Simulation summary

crystal; method; remark; E_m(Nb_i) along [001], interstitial or interstitialcy [eV]
Nb grain-boundary diffusion in fcc Rh along the Σ5 (310)[001] symmetric tilt boundary; DFT-PBEsol; "the same calculation in r2SCAN missed its lab check; may depend on the cell's width"; 0.73